Compound & System & Method & Remark & Result \\
\hline
sublimation Al2(C8H15N2)2(Et)4(s) → Al2(C8H15N2)2(Et)4(g) (C8H15N2 has SMILES CCC(C)N=C1CCC[N-]1) & molecular crystal, space group P21/c, Z = 2 in the primitive cell & r2SCAN+rVV10//rev-vdW-DF2 & the same calculation in rev-vdW-DF2 missed its lab check on differences between like compounds & vibrationless sublimation energy Δ$_{sub}$E at 0 K 167.6 kJ mol⁻¹; sublimation enthalpy at 298 K, estimated as the static lattice energy magnitude minus 2RT 162.7 kJ mol⁻¹ \\
amorphous In-Ga-Zn oxide (In:Ga:Zn = 3:1:2) & 96 O atoms, defect-free, quenched sample 2 & r2SCAN & not checked against measurements; a learned potential made the glass & mean initial-state O 1s core-level shift (CLS) of the 12 sites with 2 In and 1 Ga nearest neighbours, relative to the mean binding energy of all O sites -0.10 eV; mean initial-state O 1s BE shift from the all-site mean for the 9 sites with 2 In, 1 Ga and 1 Zn nearest neighbours 0.24 eV; mean initial-state O 1s core-level shift (CLS) of the 8 sites with 2 In and 1 Zn nearest neighbours, relative to the mean binding energy of all O sites -0.24 eV; mean initial-state O 1s core-level shift (CLS) of the 13 sites with 2 In and 2 Zn nearest neighbours, relative to the mean binding energy of all O sites 0.03 eV; mean initial-state 1s binding energy of the 4 O atoms bound to 3 In minus that of all O atoms -0.41 eV; mean initial-state O 1s core-level shift (CLS) of the 4 sites with 3 In and 1 Ga nearest neighbours, relative to the mean binding energy of all O sites 0.08 eV \\